When monoclinic hafnium(IV) oxide is calculated with PW91 (remark: doubtful: it includes the strain energy of another functional's geometry), the energy difference ΔE with respect to the fluorite structure is -80.83 meV atom⁻¹.

We ran PBE on polar orthorhombic zirconium(IV) oxide and found that its energy difference ΔE with respect to the fluorite structure is -46.74 meV atom⁻¹.

When orthorhombic calcium difluoride [Pmc2_1, #26] is calculated with PBE+D3(BJ) (remark: doubtful: it includes the strain energy of another functional's geometry), the energy difference ΔE with respect to the fluorite structure is 188.4 meV atom⁻¹.

We ran TPSS on fluorite-type lanthanum dihydride (I4/mmm starting geometry) (remark: doubtful: it includes the strain energy of another functional's geometry) and found that its energy difference ΔE with respect to the fluorite structure is 0.57 meV atom⁻¹.

We ran MACE-MPA-0 (machine-learned potential) on NiSi2 [I4/mmm] and found that its energy difference ΔE with respect to the fluorite structure is 339.3 meV atom⁻¹.

When BiO2 [I41/amd] is calculated with MACE-MPA-0 (machine-learned potential), the energy difference ΔE with respect to the fluorite structure is -68.58 meV atom⁻¹.